formula  system  method  remark  isotropic 17O hyperfine parameter at the most spin-polarized atom in charge state -1 [MHz]
interstitial oxygen near the interface between amorphous HfO2 and the underlying amorphous SiO2  amorphous SiO2 layer, 4.0 Å away from interface 1, bonded to 2 oxygen when the charge is +2 and to 3 hafnium when it is -2  HSE06  one site in one model; the defect moves or rebonds away from this site; its depth differs with its charge; this method missed its lab check  -65.0